With r2SCAN, we obtain for CaIrSn (Pnma, orthorhombic) a mean Bader charge (Ca) of 1.38 e, a mean Bader charge (Ir) of -1.64 e and a mean Bader charge (Sn) of 0.26 e.
Calculations on CsC4O2N2H3S (C2/m, monoclinic) with r2SCAN yield a mean Bader charge (Cs) of 0.88 e, a mean Bader charge (C) of 0.85 e, a mean Bader charge (O) of -1.29 e, a mean Bader charge (N) of -1.34 e, a mean Bader charge (H) of 0.38 e and a mean Bader charge (S) of -0.14 e.
With r2SCAN, we obtain for ZrNbGeC (P-3m1) a mean Bader charge (Zr) of 1.66 e, a mean Bader charge (Nb) of 1.38 e, a mean Bader charge (Ge) of -1.03 e and a mean Bader charge (C) of -2.01 e.
With r²SCAN+U, we obtain for Cl6InNpV (P-31c, trigonal) a mean Bader charge (In) of 0.85 e, a mean Bader charge (Np) of 2.12 e, a mean Bader charge (V) of 1.45 e and a mean Bader charge (Cl) of -0.74 e.
Calculations on C10H12ClNO3S (P-1, triclinic) with r²SCAN+rVV10 yield a mean Bader charge (C) of 0.14 e, a mean Bader charge (H) of 0.09 e, a mean Bader charge (O) of -1.33 e, a mean Bader charge (N) of -1.46 e, a mean Bader charge (S) of 3.18 e and a mean Bader charge (Cl) of -0.22 e.
With r²SCAN+rVV10, we obtain for I8RaRb6 (Fm-3m, cubic) a mean Bader charge (Rb) of 0.83 e, a mean Bader charge (Ra) of 1.53 e and a mean Bader charge (I) of -0.81 e.
With r2SCAN, we obtain for Fe2Pd3Pt (Cmcm, orthorhombic) a mean Bader charge (Fe) of 0.81 e, a mean Bader charge (Pd) of -0.30 e and a mean Bader charge (Pt) of -0.71 e.
Calculations on Ag4GeTe3 (Cc) with r²SCAN+rVV10 yield a mean Bader charge (Ag) of 0.14 e, a mean Bader charge (Ge) of 0.38 e and a mean Bader charge (Te) of -0.31 e.
Calculations on AgGaSn2 (P4/mmm, tetragonal) with r2SCAN yield a mean Bader charge (Ag) of -0.18 e, a mean Bader charge (Ga) of 0.03 e and a mean Bader charge (Sn) of 0.07 e.
With r²SCAN+rVV10, we obtain for AlAsBa2Se5 (Pnma, orthorhombic) a mean Bader charge (Ba) of 1.48 e, a mean Bader charge (Al) of 2.22 e, a mean Bader charge (As) of 0.60 e and a mean Bader charge (Se) of -1.15 e.
With r²SCAN+rVV10, we obtain for AlCdPoSb (R3m, rhombohedral) a mean Bader charge (Cd) of 0.42 e, a mean Bader charge (Al) of 1.75 e, a mean Bader charge (Sb) of -1.42 e and a mean Bader charge (Po) of -0.75 e.
With r2SCAN, we obtain for CoGd3 (Pnma, orthorhombic) a mean Bader charge (Gd) of 0.67 e and a mean Bader charge (Co) of -2.00 e.
Calculations on Mg11Mn2O13 (Immm) with r²SCAN+U yield a mean Bader charge (Mg) of 1.74 e, a mean Bader charge (Mn) of 1.46 e and a mean Bader charge (O) of -1.70 e.
Calculations on Fe5Mn (Cmmm, orthorhombic) with r2SCAN yield a mean Bader charge (Mn) of 0.25 e and a mean Bader charge (Fe) of -0.05 e.
Calculations on Ba4Br2Te3 (C2/m, monoclinic) with r²SCAN+rVV10 yield a mean Bader charge (Ba) of 1.46 e, a mean Bader charge (Te) of -1.40 e and a mean Bader charge (Br) of -0.81 e.
With r2SCAN, we obtain for TaMnRuIr (F-43m) a mean Bader charge (Ta) of 1.52 e, a mean Bader charge (Mn) of 0.81 e, a mean Bader charge (Ru) of -0.79 e and a mean Bader charge (Ir) of -1.54 e.
Calculations on GaGeNb (Cmcm, orthorhombic) with r2SCAN yield a mean Bader charge (Nb) of 0.88 e, a mean Bader charge (Ga) of -0.22 e and a mean Bader charge (Ge) of -0.66 e.
With r2SCAN, we obtain for Cr2MnSe4 (C2/m, monoclinic) a mean Bader charge (Mn) of 1.19 e, a mean Bader charge (Cr) of 1.25 e and a mean Bader charge (Se) of -0.92 e.
With r²SCAN+rVV10, we obtain for Ac3CeCs3Te8 (R-3m, rhombohedral) a mean Bader charge (Cs) of 0.78 e, a mean Bader charge (Ce) of 1.73 e, a mean Bader charge (Ac) of 1.92 e and a mean Bader charge (Te) of -1.23 e.
With r²SCAN+rVV10, we obtain for Na2Pa2Se6U (C2/m, monoclinic) a mean Bader charge (Na) of 0.86 e, a mean Bader charge (Pa) of 1.96 e, a mean Bader charge (U) of 1.79 e and a mean Bader charge (Se) of -1.24 e.
Calculations on B2Ba2CaPt7 (R-3m, rhombohedral) with r2SCAN yield a mean Bader charge (Ba) of 1.23 e, a mean Bader charge (Ca) of 1.46 e, a mean Bader charge (Pt) of -0.66 e and a mean Bader charge (B) of 0.37 e.
Calculations on AlHf4N2 (Cmcm, orthorhombic) with r2SCAN yield a mean Bader charge (Hf) of 1.32 e, a mean Bader charge (Al) of -1.32 e and a mean Bader charge (N) of -1.99 e.
With r2SCAN, we obtain for TiPd2Al3 (P4/mmm) a mean Bader charge (Ti) of 0.79 e, a mean Bader charge (Pd) of -1.87 e and a mean Bader charge (Al) of 0.98 e.
Calculations on Ag2PdSn (F-43m, cubic) with r2SCAN yield a mean Bader charge (Ag) of -0.02 e, a mean Bader charge (Pd) of -0.43 e and a mean Bader charge (Sn) of 0.46 e.
With r2SCAN, we obtain for CaTl3 (Pm-3m, cubic) a mean Bader charge (Ca) of 1.36 e and a mean Bader charge (Tl) of -0.45 e.
With r2SCAN, we obtain for Zn2(HPO3)2·5H2O (P-1, triclinic) a mean Bader charge (Zn) of 1.44 e, a mean Bader charge (H) of 0.43 e, a mean Bader charge (P) of 3.67 e and a mean Bader charge (O) of -1.40 e.
With r2SCAN, we obtain for O8S2SbTl (P-3, trigonal) a mean Bader charge (Tl) of 0.89 e, a mean Bader charge (Sb) of 2.21 e, a mean Bader charge (S) of 4.05 e and a mean Bader charge (O) of -1.40 e.
With r2SCAN, we obtain for Ca2Sr5Zn2 (Cmce, orthorhombic) a mean Bader charge (Sr) of 0.92 e, a mean Bader charge (Ca) of -0.75 e and a mean Bader charge (Zn) of -1.54 e.
Calculations on Br2ClSc2 (C2/m, monoclinic) with r²SCAN+rVV10 yield a mean Bader charge (Sc) of 1.10 e, a mean Bader charge (Br) of -0.72 e and a mean Bader charge (Cl) of -0.77 e.
Calculations on Ni2RhTa2 (P4/mbm, tetragonal) with r2SCAN yield a mean Bader charge (Ta) of 1.43 e, a mean Bader charge (Ni) of -0.99 e and a mean Bader charge (Rh) of -0.88 e.
With r²SCAN+U, we obtain for BiCaFeLaO6 (Pc, monoclinic) a mean Bader charge (Ca) of 1.61 e, a mean Bader charge (La) of 2.15 e, a mean Bader charge (Bi) of 2.13 e, a mean Bader charge (Fe) of 1.90 e and a mean Bader charge (O) of -1.30 e.
Calculations on La3Pt2Sn7 (Cmmm, orthorhombic) with r2SCAN yield a mean Bader charge (La) of 1.47 e, a mean Bader charge (Pt) of -1.43 e and a mean Bader charge (Sn) of -0.22 e.